[r²SCAN] hexagonal MgPdGa [No. 189], (10-10)-oriented surface, 8.5 Å film: mean distance to the nearest neighbour = 2.605 Å, distance between the film's outermost nuclei = 6.546 Å, shortest distance between two atoms = 2.530 Å
[r²SCAN+D3(BJ)] Hf3S2SeTe3 [R3], sheet, 4 layers: mean distance to the nearest neighbour = 2.666 Å, height between the outermost atoms = 22.64 Å, mean spacing of the layers = 6.440 Å
[r²SCAN] Ni2CuAl [I-4m2], (100) surface, 7.1 Å film: mean distance to the nearest neighbour = 2.453 Å, distance between the film's outermost nuclei = 5.330 Å, shortest distance between two atoms = 2.443 Å
[r²SCAN] orthorhombic MgNiSi [No. 62], (010)-oriented surface, 4.0 Å film: mean distance to the nearest neighbour = 2.306 Å, distance between the film's outermost nuclei = 2.106 Å, shortest distance between two atoms = 2.168 Å
[r²SCAN] tetragonal MoRh2Co [No. 139], (100)-oriented surface, 7.5 Å film: mean distance to the nearest neighbour = 2.574 Å, distance between the film's outermost nuclei = 5.660 Å, shortest distance between two atoms = 2.543 Å
[r²SCAN] orthorhombic NaAgN2O4 [No. 43], (010)-oriented surface, 8.3 Å film: mean distance to the nearest neighbour = 1.508 Å, distance between the film's outermost nuclei = 7.540 Å, shortest distance between two atoms = 1.241 Å
[PBEsol] tetragonal YFeB [No. 129], (100)-oriented surface, 12.3 Å film: mean distance to the nearest neighbour = 2.232 Å, distance between the film's outermost nuclei = 10.53 Å, shortest distance between two atoms = 1.910 Å
[r²SCAN] tetragonal VCuAl [No. 129], (100)-oriented surface, 7.6 Å film: mean distance to the nearest neighbour = 2.445 Å, distance between the film's outermost nuclei = 6.095 Å, shortest distance between two atoms = 2.358 Å
[PBEsol] LaSi, thin (001)-oriented layer, about 12 Å thick, with Sr for the outermost La: mean distance to the nearest neighbour = 2.748 Å, height between the outermost atoms = 10.86 Å, distance from a replaced site to the nearest atom of the rest of the film = 3.062 Å
[PBEsol] hexagonal NbCrSi [No. 189], (10-10)-oriented surface, 17.1 Å film: mean distance to the nearest neighbour = 2.453 Å, distance between the film's outermost nuclei = 15.62 Å, shortest distance between two atoms = 2.317 Å
[r²SCAN] tetragonal LaRh2P2 [No. 139], (100)-oriented surface, 4.1 Å film: mean distance to the nearest neighbour = 2.494 Å, distance between the film's outermost nuclei = 2.356 Å, shortest distance between two atoms = 2.329 Å
[PBEsol] TiMnFePt [F-43m], (110) surface, 8.5 Å film (remark: doubtful): mean distance to the nearest neighbour = 2.504 Å, distance between the film's outermost nuclei = 6.552 Å, shortest distance between two atoms = 2.397 Å
[r²SCAN] CaScCu2Ga2 [P-3m1], (11-20) surface, 4.3 Å film: mean distance to the nearest neighbour = 2.578 Å, distance between the film's outermost nuclei = 2.255 Å, shortest distance between two atoms = 2.441 Å
[r²SCAN] rhombohedral LaScSe2 [No. 166], (11-20)-oriented surface, 4.0 Å film: mean distance to the nearest neighbour = 2.670 Å, distance between the film's outermost nuclei = 2.412 Å, shortest distance between two atoms = 2.586 Å
[r²SCAN] orthorhombic Hf2ZrIrN [No. 63], (110)-oriented surface, 6.2 Å film: mean distance to the nearest neighbour = 2.271 Å, distance between the film's outermost nuclei = 5.093 Å, shortest distance between two atoms = 2.098 Å
[r²SCAN] tetragonal Ni3Ge [No. 139], (100)-oriented surface, 3.6 Å film: mean distance to the nearest neighbour = 2.391 Å, distance between the film's outermost nuclei = 1.916 Å, shortest distance between two atoms = 2.389 Å
[r²SCAN] tetragonal Sc2Pd2Sn [No. 127], (100)-oriented surface, 11.2 Å film: mean distance to the nearest neighbour = 2.749 Å, distance between the film's outermost nuclei = 9.505 Å, shortest distance between two atoms = 2.641 Å
[r²SCAN] tetragonal IrRhNi2Al4 [No. 123], (110)-oriented surface, 8.3 Å film: mean distance to the nearest neighbour = 2.472 Å, distance between the film's outermost nuclei = 6.458 Å, shortest distance between two atoms = 2.388 Å
[r²SCAN] CoNiAs [Pnma], (010) surface, 7.0 Å film: mean distance to the nearest neighbour = 2.277 Å, distance between the film's outermost nuclei = 5.504 Å, shortest distance between two atoms = 2.231 Å
[HSE06] tetragonal Cd2GeSe4 [No. 121], (101)-oriented surface, 15.7 Å film: mean distance to the nearest neighbour = 2.431 Å, distance between the film's outermost nuclei = 14.66 Å, shortest distance between two atoms = 2.309 Å
[r²SCAN] half-Heusler ZrIrAs [F-43m], (110) surface, 8.6 Å film: mean distance to the nearest neighbour = 2.562 Å, distance between the film's outermost nuclei = 6.573 Å, shortest distance between two atoms = 2.481 Å
[PBEsol] orthorhombic Ir2Ni5Ga [No. 69], (110)-oriented surface, 8.3 Å film: mean distance to the nearest neighbour = 2.501 Å, distance between the film's outermost nuclei = 6.504 Å, shortest distance between two atoms = 2.482 Å
[r²SCAN] Ti5WRu4 [P4/mmm], (110) surface, 8.6 Å film: mean distance to the nearest neighbour = 2.593 Å, distance between the film's outermost nuclei = 6.518 Å, shortest distance between two atoms = 2.511 Å
[r²SCAN] FeRhAl2 [P4/mmm], (110) surface, 6.2 Å film: mean distance to the nearest neighbour = 2.472 Å, distance between the film's outermost nuclei = 4.480 Å, shortest distance between two atoms = 2.402 Å
[r²SCAN] tetragonal V3B2 [No. 127], (101)-oriented surface, 6.6 Å film: mean distance to the nearest neighbour = 2.030 Å, distance between the film's outermost nuclei = 5.922 Å, shortest distance between two atoms = 1.746 Å
[r²SCAN] trigonal Mn2Ga2Si [No. 164], (0001)-oriented surface, 14.9 Å film: mean distance to the nearest neighbour = 2.472 Å, distance between the film's outermost nuclei = 14.02 Å, shortest distance between two atoms = 2.362 Å
[r²SCAN] HfTi3P2 [I4mm], (100) surface, 5.4 Å film: mean distance to the nearest neighbour = 2.579 Å, distance between the film's outermost nuclei = 4.034 Å, shortest distance between two atoms = 2.483 Å
[HSE06] orthorhombic CdZnO2 [No. 33], (010)-oriented surface, 6.9 Å film: mean distance to the nearest neighbour = 1.963 Å, distance between the film's outermost nuclei = 5.395 Å, shortest distance between two atoms = 1.863 Å
[HSE06+D3] monoclinic Hf2S3Te [No. 6], 2D slab, 1 layer: mean distance to the nearest neighbour = 2.585 Å, height between the outermost atoms = 3.286 Å, lattice constant a = 3.702 Å, lattice constant b = 6.394 Å
[PBEsol] orthorhombic PbTe2 [No. 58], (100)-oriented surface, 9.2 Å film: mean distance to the nearest neighbour = 2.888 Å, distance between the film's outermost nuclei = 7.804 Å, shortest distance between two atoms = 2.684 Å
[PBEsol] LaZn2GaAl, thin (100)-oriented layer, about 10 Å thick ({100} on the underlying tetragonal axes), with Sn for the outermost Al: mean distance to the nearest neighbour = 2.655 Å, height between the outermost atoms = 8.976 Å, distance from a replaced site to the nearest atom of the rest of the film = 2.693 Å
[r²SCAN] monoclinic Ti6N5 [No. 12], (110)-oriented surface, 12.8 Å film: mean distance to the nearest neighbour = 2.004 Å, distance between the film's outermost nuclei = 11.84 Å, shortest distance between two atoms = 1.914 Å